Calculated properties

- vacant N site near the interface of SiO<sub>2</sub> on Si<sub>3</sub>N<sub>4</sub>, 3.6 Å into the amorphous Si3N4 from interface 2, at a site bonded to 3 Si: TASK (remark: one site in one model; shallow levels aren't counted) stable charge with the Fermi level at the VBM of amorphous Si3N4 1 e, stable charge with the Fermi level at the CBM of amorphous Si3N4 -2 e